We ran r2SCAN on neutral Vac$_\text{Cu}$ (site 3 of 4) in Au3 Cu8 in C2/m, no. 12 (33-atom cell, Au-rich) and found that its formation energy is 0.73 eV.
We ran r2SCAN+rVV10 on neutral Vac$_\text{Nb}$ (next to 12 Mn, 3 Nb and 1 Si) in Mn8 Nb3 Si1 in P3m1, no. 156 (36-atom cell, from the pure elements) (remark: doubtful) and found that its formation energy is 3.88 eV.